Calculated properties

crystal, symmetry, system, theory, remark, result
clean amorphous InGaZnO4 surface, -, "band of the antisymmetric deformation of CH3 bonded to Ga (mixed with the antisymmetric deformation of CH3 bonded to Al; 2 modes per cell) at the reacting site before the step AlMe2* → AlMe* + Me* (earlier: AlMe3 monomer dissociates at its bond to Me), in-plane cell area of 1.2 nm²", rev-vdW-DF2, "such values missed their lab check in r2SCAN+rVV10; one small patch, and a learned potential made the glass", intensity-weighted mean harmonic frequency 1400 cm⁻¹
a-InGaO (In:Ga = 2:1), -, "O atom (bonded to 2 In and 1 Ga at 1.85 to 2.28 Å), defect-free quenched configuration #5", HSE06 on r²SCAN geometries, such values missed their lab check; a learned potential made the glass, ¹⁷O quadrupolar coupling constant C_Q 5.11 MHz
"initially bare WO3(001) (monoclinic phase), 3.7 O/nm² exchanged, 2 Br in for every O out", -, surface area of 1.08 nm² per cell, r²SCAN+rVV10, -, back bonds broken per computational cell 0
surface reaction AlH2* → AlH* + H* over θ-CuAl2(101) (Al/Cu termination), -, -, harmonic transition-state theory on rev-vdW-DF2, this method missed its lab check on barriers, log10 of the forward rate coefficient in s⁻¹ at 200 °C 10.1; log10 of the forward rate coefficient in s⁻¹ at 300 °C 10.7; log10 of the forward rate coefficient in s⁻¹ at 400 °C 11.1; log10 of the backward rate constant in site⁻¹ s⁻¹ at 300 °C and unit coverages 9.5
reaction HfHCp(NH)Cl* → HfH(NH)Cl* + (Cp)* on Hf/N-terminated HfN(100), -, -, harmonic transition-state theory on optB88-vdW//rev-vdW-DF2, the same calculation in rev-vdW-DF2 missed its lab check on barriers; a much lower path may exist, log10 of the forward rate coefficient in s⁻¹ at 200 °C -2.6; log10 of the forward rate coefficient in s⁻¹ at 300 °C 0.1; log10 of the forward rate coefficient in s⁻¹ at 400 °C 2.1; log10 of the backward rate constant in site⁻¹ s⁻¹ at 300 °C and unit coverages 2.5
bare TiN(100) surface, -, "C atom (in C10H24N3W; bonded to 3 H and C; one of 6 alike) of the adsorbed product of the step W(NtBu)2(NMe2)2 → W(NtBu)2(NMe2)* + NMe2*, surface coverage 0.86 nm⁻²", r²SCAN ΔSCF on r²SCAN+rVV10 geometries, not checked against measurements; the product may have lower forms, "initial-state part of the C 1s shift (relative to C bonded to 3 H and C in gaseous W(NtBu)2(NMe2)2, after adding the adsorbate-free surface's work function) -0.06 eV"
rhombohedral LiNbO3, No. 161, point defect Pd_i, DD-RSH-CAM, the guest may have taken a host atom's site; this charge state isn't settled, "nearest-neighbour distance dNN of Pd (neighbour: O), charge +5 1.92 Å; nearest-neighbour distance dNN of Pd (neighbour: O), charge +4 1.94 Å; nearest-neighbour distance dNN of Pd (neighbour: O), charge +2 2.19 Å; nearest-neighbour distance dNN of Pd (neighbour: O), charge +1 2.19 Å; nearest-neighbour distance dNN of Pd (neighbour: O), charge 0 2.06 Å"
substitutional Si on the Ni sublattice at the NiAl(110)/N-terminated wurtzite AlN(000-1) coincidence interface, -, "most compressed Ni site, solute density 1/0.93 nm⁻², coincidence cell 8:11, twist 12.4°, ε(AlN) = 3.7%, -2.7%", DFT-r2SCAN, "not checked against measurements; an idealized interface, with no sites tried inside the AlN", impurity segregation energy with respect to a substitutional lattice site in bulk NiAl (negative if bound) -1.57 eV
hexagonal La2O3, P-3m1, "vanadium (V, which isn't a vacancy) on La's site, charge 0, spin 1, about C3v symmetry, nucleus: V with 4 O at 1.91 to 1.97 Å, part of the defect and with the most spin", DFT-HSE06, -, net spin within the atom's Voronoi cell 1.863 electrons; s-projected spin magnetization within the atom's PAW sphere 0.012 electrons; integrated p spin density inside the atomic PAW sphere 0.009 electrons; d-orbital spin population in the atom's PAW sphere 1.812 electrons
theta-Al2O3, -, "Si_Al-Si_Al pair, charge +1, spin 1/2, on the Al site with 4 O at a mean 1.77 Å and the Al site with 4 O at a mean 1.77 Å, about Cs symmetry, nucleus: Si with 4 O at 1.67 to 1.73 Å, part of the defect and with the most spin, mean of 2 alike", DD-PBE0 on HSE06 geometries, this charge is never the stable one, net spin within the atom's Voronoi cell 0.269 electrons
α-quartz SiO2, P3221, "Tc on Si's site, charge 0, spin 1/2, about C2 symmetry", PBEsol on HSE06 geometries, the ground state is unsure, total spin population on the O atoms 0.27 electrons; total spin population on the Si atoms 0.03 electrons; total spin population on the Tc atoms 0.71 electrons
"aqueous cleavage of the Si-Si bond of SiH-Si at a corner of a ten-atom cage cut from silicon and capped with H, as on a (111) face (a cluster model of silicon) by water (helped by H3PO4)", -, "3 additional explicit H₂O, etchant at 1 mol L⁻¹, associative reaction path", PBE0-D3(BJ)/SMD//B3LYP-D4, this method missed its lab check, "ΔG‡(25 °C, largest rise from reactants or any earlier minimum) 160.5 kJ/mol; per-bond log10 TST rate (rate in s⁻¹) for 1 M etchant at T = 25 °C -15.3"